DFT results

Crystal	Theory	Remark	Thermodynamic threshold energy at 0 K [eV]
gas-phase dissociative electron attachment e⁻ + SeH(NHMe) → Se(NHMe)⁻ + H	CCSD(T)//ωB97X-D3(BJ)	not checked against measurements	1.37